Simulation summary

[r2SCAN+rVV10] Hf₆Ag₅Au in Cmm2, no. 35: electronic density of states near the Fermi level (within about 0.4 eV) = 0.470 states/eV per atom
[LDA] Mg₄PtAu₃Sb₄ in P-43m, no. 215 (remark: doubtful): electronic density of states near the Fermi level (within about 0.4 eV) = 0.172 states/eV per atom
[PBEsol] barium oxide in F-43m, no. 216: calculated E_gap = 2.3 eV [experiment: BaO (Fm-3m): band gap 4.2 eV (single crystal)]
[PET-OMAD-S (machine-learned potential)] Rb₂SnHg₂Te₄ in C2/m, no. 12: bulk modulus K = 19 GPa